Simulation summary

- Sc2Ni3Ga (P63/mmc, No. 194): r2SCAN meta-GGA imaginary dielectric function ε2 (interband only) at 0.5 eV 51, imaginary dielectric function ε2 (interband only) at 0.75 eV 43, imaginary dielectric function ε2 (interband only) at 1 eV 35, imaginary dielectric function ε2 (interband only) at 1.25 eV 39, imaginary dielectric function ε2 (interband only) at 1.5 eV 30, imaginary dielectric function ε2 (interband only) at 2 eV 24